Q: What does r2SCAN+rVV10 give for CsZr12Si12Te8Se4I (Cmmm)?
A: The shear modulus μ is 38 GPa and the tensile modulus is 92 GPa.

Task: estimate the r2SCAN+rVV10 result for the (001) face of CsTl3F4 (Pm).
Answer: surface energy per unit area 0.28 J/m²

Task: estimate the HSEsol result for KCu3Ni3Sc(P2O7)4 (P2).
Answer: calculated smallest direct band-gap energy Eg,dir 3.50 eV, calculated density 4.03 g cm⁻³ and ΔE vs. competing phases 43 meV per atom

Task: estimate the DFT (r2SCAN) result for CsRh6Al4As2 (P4/mmm).
Answer: total magnetic moment per atom 0.00 Bohr magnetons per atom

Q: What does DFT (r2SCAN) give for Y3W2SbO12 (P2)?
A: The r2SCAN-calculated ε_inf is 5.28.

Q: What does r2SCAN+rVV10 give for the (211) surface of Na3Ba2Th3F18 (Im-3m) (remark: may be polar)?
A: The surface energy per unit area is 0.73 J/m².

Q: What does r2SCAN+U give for HgNi15TiSi7O32 (Cm)?
A: The calculated density is 5.60 g cm⁻³ and the ΔE vs. competing phases is 43 meV per atom.

Task: estimate the r2SCANh result for Zn7AuTa16O48 (C2/m).
Answer: calculated band gap 1.94 eV

Task: estimate the r2SCAN+rVV10 result for the (01-12) face of La4Ir9B2 (P-3m1).
Answer: surface energy per unit area 2.19 J/m²

Q: What does r2SCANh give for Ag15CuP16N32 (I-4)?
A: The volume is 10.9 Å³/atom.

Experiment gives InVO4 (phase not stated) a density of 4.61 g/cm³ (crystalline phase).
Task: estimate the r2SCAN+rVV10 result for indium vanadate (Cmcm).
Answer: calculated density 4.77 g cm⁻³, ΔE vs. competing phases -57 meV per atom and E_coh per atom 5.48 eV/atom

Task: estimate the DFT (r2SCAN) result for ScRhO3 (R32).
Answer: shear modulus μ 85 GPa and tensile modulus 225 GPa

Task: estimate the DFT (r2SCAN) result for the (33-1) face of Sc4TiTaC5 (C2).
Answer: surface energy per unit area 1.52 J/m²

Task: estimate the r2SCAN+rVV10 result for LiGdGe30Te24Se8 (Cm) (remark: the magnetic order is undecided).
Answer: largest atomic magnetic moment 7.02 μ_B, net magnetization 0.05 T and magnetic energy difference ΔE = E_other − EFM (lowest-energy other order) -0.3 meV per magnetic atom

Task: estimate the r2SCAN+rVV10 result for B7O2N5F2 (P21/m).
Answer: total magnetic moment per atom 0.00 Bohr magnetons per atom

Q: What does DFT (r2SCAN) give for LaNi (Cmcm)?
A: The calculated density is 7.22 g cm⁻³, the ΔE vs. competing phases is -15 meV per atom, the E_coh per atom is 4.56 eV/atom and the D(EF) is 0.79 per eV per atom.

Task: estimate the DFT (r2SCAN) result for Sr2CoCrO8 (P-1).
Answer: formation energy per atom -2.01 eV/atom

Task: estimate the DFT (r2SCAN) result for Ca4SnAs4 (Cc).
Answer: calculated density 3.95 g cm⁻³ and E_coh per atom 3.65 eV/atom

Task: estimate the DFT (r2SCAN) result for YPt4B (P6/mmm).
Answer: calculated band gap 0.00 eV

Task: estimate the DFT (r2SCAN) result for GdBiO3 (P21/m).
Answer: largest atomic magnetic moment 6.85 μ_B, net magnetization 0.00 T and magnetic energy difference ΔE = E_other − EFM (lowest-energy other order) -3 meV per magnetic atom

Task: estimate the DFT (r2SCAN) result for the (113) face of BaCaPd4Si4 (P4/mmm) (remark: perhaps lowered by a distortion).
Answer: surface energy per unit area 0.94 J/m²

Q: What does DFT (r2SCAN) give for the (10-11) face of BeWN2 (P63mc) (remark: may be polar)?
A: The surface energy per unit area is 2.72 J/m².

Q: What does DFT (r2SCAN) give for BaTh2W6Si6C3 (Cmmm)?
A: The incompressibility is 193 GPa.

Q: What does r2SCAN+rVV10 give for Hf8Tl2C7 (R-3m)?
A: The calculated density is 13.00 g cm⁻³, the ΔE vs. competing phases is 54 meV per atom, the E_coh per atom is 7.52 eV/atom and the D(EF) is 0.41 per eV per atom.

Q: What does RPBE give for the (111) face of TaRu3 (Pm-3m)?
A: The energy of nitrogen adsorption with the revised Perdew–Burke–Ernzerhof (RPBE) functional is -1.12 eV, the energy of oxygen adsorption with the revised Perdew–Burke–Ernzerhof (RPBE) functional is -0.90 eV and the RPBE adsorption energy of N relative to that of O is -0.21 eV.

Q: What does DFT (r2SCAN) give for TaSbO4F2 (C2) (remark: with most of the surface rearranged)?
A: The flatness of the Wulff construction is 1.54 and the weighted surface energy of the Wulff shape is 1.03 J/m².

Task: estimate the DFT (PBEsol) result for SrMgRuSi2 (P4/nmm).
Answer: incompressibility 88 GPa

Task: estimate the DFT (PBEsol) result for TlLaO(CO3) (P-6m2).
Answer: total magnetic moment per atom 0.00 Bohr magnetons per atom

Q: What does DFT (r2SCAN) give for NaLiPt4Al8 (R-3m)?
A: The elongation of the Wulff polyhedron is 1, the flatness of the Wulff construction is 2.41, the relative area of the most exposed facet family in the Wulff construction is 52 %, the weighted surface energy of the Wulff shape is 0.86 J/m², the formation energy E_f of 5 nm NPs is -0.708 eV/atom and the equilibrium crystal shape (ECS) sphericity Ψ is 0.80.

Q: What does G0W0 with the Bethe-Salpeter equation (from r2SCAN) give for Cs2Ba2SrO4 (P-3m1) (remark: estimated for the indirect exciton, with the direct one at 2.93 eV)?
A: The calculated optical band gap (G0W0-BSE) is 2.74 eV.

Task: estimate the r2SCAN+U result for MnTiO4 (P4/m).
Answer: formation energy per atom -2.53 eV/atom

Task: estimate the hybrid DFT (HSE06) result for CuBeGa2Si3BN8 (Pc).
Answer: total magnetic moment per atom 0.00 Bohr magnetons per atom